Computed values

According to rev-vdW-DF2, AsFI2 [No. 8] has a CBM effective mass of 0.33 m_e.

At the DFT-PBEsol level, Fe6PtPdMn2 [P4mm] (remark: doubtful) shows a cell volume per atom of 11.7 Å3/atom.